Simulation summary

Q: What does TM give for AuInNi (space group No. 216)?
A: The density of states N(E) averaged over approximately E$_{F}$ ± 0.2 eV is 0.542 states/eV per atom and the ⟨v$_{F}$⟩ is 7.535 10⁵ m/s.

When Cu3Zr2 (amorphous) is measured, the Young's modulus is 74.5 GPa (293 K).
Q: What does GGA-PBEsol give for Cu$_{3}$Zr$_{2}$ (space group No. 129)?
A: The density of states N(E) averaged over approximately E$_{F}$ ± 0.2 eV is 0.551 states/eV per atom, the modulus of rigidity (Hill average) is 47.00 GPa, the VRH-averaged elastic modulus E is 126.3 GPa, the elastic constant C$_{11}$ is 161.3 GPa, the elastic constant C$_{12}$ is 116.3 GPa and the elastic constant C$_{13}$ is 118.3 GPa.

Q: What does GGA-PBEsol give for Al$_{5}$Sn (space group No. 65) (in the Al$_{5}$Ge lattice)?
A: The density of states N(E) averaged over approximately E$_{F}$ ± 0.2 eV is 0.402 states/eV per atom, the direction-averaged ω$_{p}$ is 11.53 eV and the direction-averaged ρλ is 5.465 10⁻¹⁶ Ω m².

Task: estimate the rev-vdW-DF2 result for CHfSZr (space group No. 186).
Answer: density of states N(E) averaged over approximately E$_{F}$ ± 0.2 eV 0.201 states/eV per atom

Q: What does r2SCAN+D3(BJ) give for Zr4P2Se3S (space group Pm) (-1.5% uniaxial strain along [100]) (remark: doubtful)?
A: The density of states N(E) averaged over approximately E$_{F}$ ± 0.2 eV is 0.332 states/eV per atom.

Q: What does HSE give for C$_{5}$NbSi$_{3}$Ta (space group No. 156) (remark: doubtful: the average over energy may be far from the value at the Fermi level itself, and can even change the other way)?
A: The density of states N(E) averaged over approximately E$_{F}$ ± 0.2 eV is 0.255 states/eV per atom.

Q: What does rVV10 give for PtTe (space group No. 166) (ε = +2.4% along [1$\bar{1}$00], all other strain components zero)?
A: The density of states N(E) averaged over approximately E$_{F}$ ± 0.2 eV is 0.519 states/eV per atom, the ⟨v$_{F}$⟩ is 7.170 10⁵ m/s, the strain-induced change in total energy is 5.427 meV atom⁻¹ and the applied uniaxial stress (σ > 0 for tension) is 2.857 GPa.

Q: What does HSE give for AlCuIr$_{2}$ (space group No. 225)?
A: The density of states N(E) averaged over approximately E$_{F}$ ± 0.2 eV is 0.510 states/eV per atom, the ⟨v$_{F}$⟩ is 7.007 10⁵ m/s, the modulus of rigidity (Hill average) is 118.9 GPa, the VRH-averaged elastic modulus E is 308.0 GPa, the ν$_{VRH}$ is 0.295 and the longitudinal acoustic velocity (polycrystalline average) is 5.220 km s⁻¹.

Q: What does GGA-PBEsol give for C$_{4}$Hf$_{2}$NbV (space group No. 47)?
A: The density of states N(E) averaged over approximately E$_{F}$ ± 0.2 eV is 0.386 states/eV per atom, the modulus of rigidity (Hill average) is 202.7 GPa, the VRH-averaged elastic modulus E is 488.1 GPa, the ν$_{VRH}$ is 0.204, the longitudinal acoustic velocity (polycrystalline average) is 7.282 km s⁻¹ and the v$_{t}$ (polycrystal) is 4.440 km s⁻¹.

Q: What does r²SCAN give for Al$_{5}$As$_{2}$N$_{3}$ (space group No. 160) (in the Ga$_{5}$N$_{3}$As$_{2}$ lattice)?
A: The density of states N(E) averaged over approximately E$_{F}$ ± 0.2 eV is 0.087 states/eV per atom.

Task: estimate the GGA-PBEsol result for C49-Si$_{2}$Ti (biaxial ε$_{∥}$ = -2%, (100) plane).
Answer: density of states N(E) averaged over approximately E$_{F}$ ± 0.2 eV 0.262 states/eV per atom, strain-induced change in total energy 9.610 meV atom⁻¹ and average in-plane stress (tensile positive) -5.714 GPa

Task: estimate the LAK result for AlB2-type B$_{2}$Zr (space group No. 191) (ε = -2.4% along [1$\bar{1}$00], all other strain components zero).
Answer: density of states N(E) averaged over approximately E$_{F}$ ± 0.2 eV 0.093 states/eV per atom, strain-induced change in total energy 11.68 meV atom⁻¹ and applied uniaxial stress (σ > 0 for tension) -15.14 GPa

Task: estimate the GGA-PBEsol result for Zr2Cu2GeSiSb2 (space group P-4m2).
Answer: density of states N(E) averaged over approximately E$_{F}$ ± 0.2 eV 0.209 states/eV per atom, modulus of rigidity (Hill average) 54.10 GPa, VRH-averaged elastic modulus E 140.2 GPa, elastic constant C$_{11}$ 195.3 GPa, elastic constant C$_{12}$ 88.25 GPa and elastic constant C$_{13}$ 89.61 GPa

Q: What does optB88-vdW give for Ca$_{2}$Pd$_{3}$Si (space group No. 166) (biaxial ε$_{∥}$ = -1%, (11$\bar{2}$0) plane)?
A: The density of states N(E) averaged over approximately E$_{F}$ ± 0.2 eV is 0.339 states/eV per atom, the strain-induced change in total energy is 2.122 meV atom⁻¹ and the average in-plane stress (tensile positive) is -1.938 GPa.

Task: estimate the PBEsol+U result for Cu$_{2}$Eu$_{2}$GeSi (space group No. 187).
Answer: density of states N(E) averaged over approximately E$_{F}$ ± 0.2 eV 0.819 states/eV per atom, spin polarization near the Fermi level -16.70 % and highest spin moment of any atom 6.705 μ_B

Task: estimate the OFR2 result for BaNi3 (space group R-3m) (+2% uniaxial strain along [0001]).
Answer: density of states N(E) averaged over approximately E$_{F}$ ± 0.2 eV 0.897 states/eV per atom, ⟨v$_{F}$⟩ 2.878 10⁵ m/s, strain-induced change in total energy 2.484 meV atom⁻¹ and applied uniaxial stress (σ > 0 for tension) 2.435 GPa

Task: estimate the GGA-PBEsol result for AgAl$_{3}$CaGe$_{2}$La$_{2}$ (space group No. 38).
Answer: density of states N(E) averaged over approximately E$_{F}$ ± 0.2 eV 0.458 states/eV per atom, modulus of rigidity (Hill average) 41.74 GPa, VRH-averaged elastic modulus E 104.5 GPa, ν$_{VRH}$ 0.251, longitudinal acoustic velocity (polycrystalline average) 4.791 km s⁻¹ and v$_{t}$ (polycrystal) 2.762 km s⁻¹

Task: estimate the LDA result for AgCuY$_{2}$ (space group No. 38).
Answer: density of states N(E) averaged over approximately E$_{F}$ ± 0.2 eV 0.889 states/eV per atom and ⟨v$_{F}$⟩ 3.161 10⁵ m/s

Task: estimate the HSE result for ReNb2S2Se4 (space group P3m1).
Answer: density of states N(E) averaged over approximately E$_{F}$ ± 0.2 eV 0.360 states/eV per atom, spin polarization near the Fermi level 9.03 % and highest spin moment of any atom 0.609 μ_B

Q: What does rMS-RPBEl give for L12 NbRu$_{3}$ (biaxial ε$_{∥}$ = -2.4%, (111) plane)?
A: The density of states N(E) averaged over approximately E$_{F}$ ± 0.2 eV is 1.010 states/eV per atom, the ⟨v$_{F}$⟩ is 5.185 10⁵ m/s, the strain-induced change in total energy is 34.91 meV atom⁻¹ and the average in-plane stress (tensile positive) is -16.68 GPa.

Q: What does r2SCAN+rVV10 give for HfPd$_{2}$Pt (space group No. 123)?
A: The density of states N(E) averaged over approximately E$_{F}$ ± 0.2 eV is 0.141 states/eV per atom.

Task: estimate the r2SCAN+SOC result for MgPt2Ni (space group Cmmm) (+2.25% shear strain between [010] and [100]).
Answer: density of states N(E) averaged over approximately E$_{F}$ ± 0.2 eV 0.641 states/eV per atom, highest spin moment of any atom 0.829 μ_B and largest magnitude of the atomic orbital moment μ$_{L}$ 0.036 μ_B

Task: estimate the r2SCAN-L result for beta-B$_{2}$Mo (space group No. 166) (under 10 GPa).
Answer: density of states N(E) averaged over approximately E$_{F}$ ± 0.2 eV 0.314 states/eV per atom

Task: estimate the WC result for Ag$_{2}$AlY (space group No. 194).
Answer: density of states N(E) averaged over approximately E$_{F}$ ± 0.2 eV 0.567 states/eV per atom

Q: What does LDA give for BCoLaN (space group No. 129)?
A: The density of states N(E) averaged over approximately E$_{F}$ ± 0.2 eV is 0.282 states/eV per atom.

Q: What does PBEsol+SOC give for Sr2RuHgO6 (space group C2/m)?
A: The density of states N(E) averaged over approximately E$_{F}$ ± 0.2 eV is 0.462 states/eV per atom, the highest spin moment of any atom is 1.232 μ_B and the largest magnitude of the atomic orbital moment μ$_{L}$ is 0.079 μ_B.

Q: What does LDA give for TaRu3 (space group P63/mmc)?
A: The density of states N(E) averaged over approximately E$_{F}$ ± 0.2 eV is 1.233 states/eV per atom.

Task: estimate the HSE03 result for AuHfZn (space group No. 187).
Answer: density of states N(E) averaged over approximately E$_{F}$ ± 0.2 eV 0.508 states/eV per atom and ⟨v$_{F}$⟩ 6.067 10⁵ m/s

Q: What does SCAN+rVV10 give for Ga$_{2}$Ni$_{3}$Zn (space group No. 164)?
A: The density of states N(E) averaged over approximately E$_{F}$ ± 0.2 eV is 0.480 states/eV per atom.

Task: estimate the LDA result for PtS$_{3}$TeV (space group No. 156) (in the SnPtS$_{3}$Te lattice).
Answer: density of states N(E) averaged over approximately E$_{F}$ ± 0.2 eV 0.469 states/eV per atom, spin polarization near the Fermi level 83.21 % and highest spin moment of any atom 1.206 μ_B

Task: estimate the GGA-PBEsol result for Al$_{4}$PtRh$_{3}$ (space group No. 47) (under 3 GPa).
Answer: density of states N(E) averaged over approximately E$_{F}$ ± 0.2 eV 0.266 states/eV per atom

Q: What does rVV10 give for AgSc$_{2}$Zn (space group No. 225)?
A: The density of states N(E) averaged over approximately E$_{F}$ ± 0.2 eV is 1.049 states/eV per atom and the ⟨v$_{F}$⟩ is 3.216 10⁵ m/s.